Simulation summary

Experiment gives Ga2O3 (C2/m) a smallest direct gap of 4.9 eV (β, ARPES). We ran PBE+D3(BJ) on β-Ga2O3 (C2/m) and found that its calculated minimum direct energy gap is 2.031 eV.